Simulation summary

Al₂Mg₂S₂Se₃ (space group P3̄m1) | PET-OMat-S+D3(BJ) (machine-learned potential) (remark: without LO-TO splitting) | maximum zone-center phonon frequency (no LO-TO splitting): 583 cm⁻¹
La₂AsSe(110) surface (space group P4/mmm), 15.2 Å film | HSE06 | computed bandgap: 0.00 eV
BiIn₂Mg (space group P4/mmm), point defect v_Bi⁰, 32-atom cell, from the pure elements | MACE-MPA-0 (machine-learned potential) (remark: doubtful: it relaxed to a cell whose proportions differ from the given one's by over 8%) | ΔEf: 0.65 eV
CaAgZn4 (space group F-43m), Sc substituting for Ca, 1 in 4 | PBEsol (remark: doubtful) | ΔE_sub: -0.20 eV
Pd₂RhFe₃ (space group Cmmm) | PBEsol+DMFT | largest screened d-shell local moment in the paramagnetic phase: 2.620 μ_B | maximum short-time (τ = 0) d-shell moment: 2.830 μ_B
SnAu₂SrS₄(100) surface (space group I222), 16.2 Å film | vdW-DF2 | electron affinity χ: 4.82 eV
Mo₄W₅, (100) film, about 9 Å thick | HSE06 | computed bandgap: 0.00 eV
Ti₃SrO₇ (space group P2₁/m) | PBEsol | electron effective mass: 1.59 mₑ